Calculated properties

formula	space group	method	remark	bulk modulus [GPa]
ScHfCoZn	P4mm	PET-OMat-S (machine-learned potential)	-	99
Y2PdPtAs2	Pmc21	MACE-MPA-0 (machine-learned potential)	-	107
BrCl	Cmcm	vdW-DF	-	8
K₄Cu₂SbBi	Amm2	r2SCAN	-	19
HfSc₄Mg₃	P4/mmm	PET-MAD-S 1.6 (machine-learned potential)	-	52
Al₂Ag₃Au₃	P-62m	PBEsol	-	134
ZrSc₅N₆	C2/m	MACE-MPA-0 (machine-learned potential)	-	205
MgBeGe2P3Sb	P1	SevenNet-l3i5 (machine-learned potential)	-	60
Co₅Ge₃	P6₃/mcm	PBEsol	-	157
Pt₃Ni₅Zr	Imm2	EAM (force field)	-	185
Cu₆La₂Sr	P6/mmm	PET-OMAD-S (machine-learned potential)	doubtful: it relaxed to a cell whose proportions differ from the given one's by over 8%	60
SrCa7N4H4	R3m	PET-OMAD-S (machine-learned potential)	-	55
Al₃InAs₂P₂	Pmm2	GFN1-xTB (tight binding)	-	67
GaRbBr₆	P1	PBEsol	-	5
Bi₃Pd₄In	Imm2	PET-MAD-S 1.6 (machine-learned potential)	-	90
GaAl₅Ag₁₂	P-62m	PET-OMat-S (machine-learned potential)	-	89
In₂PdLa₃Mg₃	P-62m	MACE-MPA-0 (machine-learned potential)	-	51
Cu₂BeCl₄	I-42m	GFN1-xTB (tight binding)	-	34
Ba2Co5Ge4	C2/m	PET-OMat-S (machine-learned potential)	-	69
Ti₅SiO₁₂	P1	rigid-ion Morse (force field)	-	31
ScWO4	Cmmm	PET-OMat-S (machine-learned potential)	doubtful: it relaxed to a cell whose proportions differ from the given one's by over 8%	191
CaSrBa₂Se₄	P2/m	PET-MAD-S 1.6 (machine-learned potential)	-	44
Mg₄Ba₄SiGe₃	Pm	r2SCAN	-	33
Sr₂SbBr	I4₁/amd	SOGGA	-	28
NiCoMn₂	I-4m2	MEAM (force field)	-	164
VRu3Te6	R-3	PBEsol	-	94
Al₆CuCo₅	Cmmm	SevenNet-l3i5 (machine-learned potential)	-	168
Sr2SiO4	Fddd	PBEsol	-	91
Cu₂Ag₄Fr₂Te₃S	Cm	PET-MAD-S 1.6 (machine-learned potential)	doubtful: it relaxed to a cell whose proportions differ from the given one's by over 8%	13
NbW2Mo	Fm-3m	HISS	-	296
Zn₃Sb₂O₆	P2₁/c	r2SCAN	-	24
CuIrHfSc	F-43m	SevenNet-0 (machine-learned potential)	-	147